Computed values

clean (110)-oriented InP surface, neutral Ge atom on In's site, 1.47 nm² supercell / r2SCAN+rVV10 / average distance from the germanium atom in the uppermost atomic layer to the host atoms bonded to it 2.37 Å / average Ge–host bond length for Ge in the second atomic layer 2.37 Å / ⟨d(Ge–host)⟩ for Ge in atomic layer 3 2.40 Å / mean Ge-host bond length in the third subsurface layer 2.46 Å / mean distance from germanium in the sixth atomic layer to its bonded host neighbours 2.46 Å